DFT results

We ran PBEsol on HSE06 geometries on C on O's site next to F on O's site in HfO2 (Pca21) (charge 0, spin 1/2, on the O site with 3 Hf at a mean 2.10 Å and the O site with 4 Hf at a mean 2.18 Å, about C1 symmetry, nucleus: Hf with 6 O at 2.07 to 2.30 Å and 1 C at 2.23 Å, 2.23 Å from the atom with the most spin) (remark: this charge is never the stable one; the electron may be partly the host's own; the isotropic part lacks core polarization) and found that its ¹⁷⁷Hf Fermi contact hyperfine interaction is 69.1 MHz and its ¹⁷⁷Hf anisotropic hyperfine parameter b (A∥ = a + 2b) is 12.3 MHz.